| Crystal | Space group | System | Method | Remark | Result | measured |
|---|---|---|---|---|---|---|
| trigonal PtCu2 | No. 164 | - | r2SCAN meta-GGA | - | density of states within about 0.2 eV of the Fermi level 0.326 states/eV per atom; mean Fermi velocity 8.923 10⁵ m/s | - |
| YScIn2N4 | P2/m | +1% uniaxial strain along [100] | MACE-MPA-0 (machine-learned potential) | - | volume 13.1 Å³/atom | - |
| trigonal Sn3C3Si2 | No. 156 | - | PET-OMAD-S (machine-learned potential) | doubtful: it relaxed to a cell whose proportions differ from the given one's by over 8% | elastic constant C11 167.6 GPa; elastic constant C12 76.95 GPa; elastic constant C13 81.13 GPa; elastic constant C33 93.37 GPa; elastic constant C44 -9.19 GPa | - |
| orthorhombic Sc2InAlN4 | No. 47 | at 20 GPa | PET-MAD-S 1.6 (machine-learned potential) | - | volume 10.1 Å³/atom | - |
| trigonal PbHgSe2 | No. 156 | - | rVV10 | - | formation energy -0.20 eV/atom | - |
| trigonal Cd2HgSTe2 | No. 156 | - | RPBE | - | computed band gap 0.00 eV | - |
| orthorhombic Hf2Zr3Ti3Si8 | No. 25 | at 12 GPa | DFT-LDA | - | density of states within about 0.4 eV of the Fermi level 0.520 states/eV per atom | - |
| rhombohedral NaPF4 | No. 166 | - | DFT-LDA | - | lowest optical phonon at the zone centre (negative if imaginary) -319.3 cm⁻¹ | - |
| HfTiSi4 | Amm2 | -0.75% uniaxial strain along [100] | PET-OMat-S (machine-learned potential) | - | energy relative to the unstrained cell 0.574 meV/atom; uniaxial stress, positive in tension -1.584 GPa | - |
| NiPt | P3m1 | no spin | r2SCAN meta-GGA | doubtful | density of states within about 0.4 eV of the Fermi level 1.748 states/eV per atom | - |
| rhombohedral GaBPSb | No. 160 | - | rev-vdW-DF2 | - | density 5.181 g/cm³; mean distance to the nearest neighbour 2.195 Å; lattice constant a 3.186 Å; lattice constant c 25.51 Å; mean distance from the Ga site to its first shell of neighbours 2.533 Å | - |
| orthorhombic CuInCl4 | No. 65 | at 6 GPa | LDA+U | - | volume 19.3 Å³/atom | - |
| rhombohedral Zr4MoN5 | No. 166 | - | DFT (PBEsol) | doubtful: it includes the strain energy of another functional's geometry | formation energy -1.83 eV/atom | - |
| monoclinic Na6LiAgS4 | No. 12 | - | revPBE | doubtful: it includes the strain energy of another functional's geometry | formation energy -0.95 eV/atom | - |
| tetragonal Pb4SnSe5 | No. 139 | +2.4% biaxial strain in the (001) plane | DFT (PBE) | - | volume 31.2 Å³/atom | - |
| ReW2S3Se3 | - | nanosheet | DFT (PBEsol) | - | mean distance to the nearest neighbour 2.431 Å; height between the outermost atoms 3.286 Å; lattice constant a 5.494 Å; mean distance from the Re site to its 6 nearest neighbours 2.450 Å | - |
| TaGe | P63/mmc | - | DFT (PBE) | - | density of states within about 0.2 eV of the Fermi level 0.827 states/eV per atom; mean Fermi velocity 4.168 10⁵ m/s | - |
| ZrTaGe2 | Pmm2 | - | DFT (PBE) | - | density of states within about 0.2 eV of the Fermi level 0.480 states/eV per atom | - |
| V3Se4S2 | - | sheet, on the lattice of Sn3Se4S2 | r2SCAN meta-GGA | - | work function 5.82 eV | - |
| cubic perovskite calcium titanium oxide | - | - | r2SCAN meta-GGA | - | computed smallest direct gap 2.819 eV | CaTiO3 (orthorhombic perovskite, Pnma): smallest direct gap = 3.5 eV (Gamma-Gamma, approximate) |
| rhombohedral iron palladium | No. 166 | -2% biaxial strain in the (10-10) plane | PET-OMat-S (machine-learned potential) | - | energy relative to the unstrained cell 9.456 meV/atom; mean in-plane stress, positive in tension -5.623 GPa | - |
| tetragonal In2PAs | No. 122 | - | PET-MAD-S 1.6 (machine-learned potential) | - | lowest optical phonon at the zone centre (negative if imaginary) 60.43 cm⁻¹ | - |
| trigonal Al4As3Sb | No. 156 | - | AM05 | - | volume 24.5 Å³/atom | - |
| trigonal W3ZrSe4Te4 | No. 156 | - | rev-vdW-DF2 | - | volume 23.9 Å³/atom | - |
| Sc2PbS4 | Pnma | - | DFT (PBE) | - | mean electron effective mass 0.70 m_e | - |
| tetragonal MnCoAs | No. 129 | - | DFT (PBEsol) | - | lattice constant a 3.584 Å; lattice constant c 5.899 Å; density 8.277 g/cm³; mean distance to the nearest neighbour 2.364 Å; shortest distance from Co to its first shell of neighbours 2.340 Å; longest distance from Co to its first shell of neighbours 2.671 Å | - |
| orthorhombic MoAg | No. 65 | - | DFT (PBEsol) | without LO-TO splitting | highest zone-center phonon frequency 211 cm-1 | - |
| PbFI | - | nanosheet | r2SCAN meta-GGA | - | ionization energy 6.88 eV | - |
| rhombohedral Li2TaNbO6 | No. 148 | +4.5% biaxial strain in the (0001) plane | DFT (PBE) | doubtful | hole mass (harmonic mean over directions) 2.059 m_e | - |
| tetragonal In2GaPSb2 | No. 119 | +2% uniaxial strain along [001] | optB86b-vdW | without LO-TO splitting | highest zone-center phonon frequency 278 cm-1 | - |
| rhombohedral SnGe7Si2 | No. 160 | +1% biaxial strain in the (0001) plane | DFT (PBE) | - | strain normal to the (0001) plane -0.408 % | - |
| hexagonal LiCNS | No. 186 | - | PET-MAD-S 1.6 (machine-learned potential) | - | elastic constant C44 3.08 GPa; Poisson's ratio (Hill average) 0.357; longitudinal speed of sound in a polycrystal 4.292 km/s; transverse speed of sound in a polycrystal 2.026 km/s; elastic Debye temperature 248.0 K | - |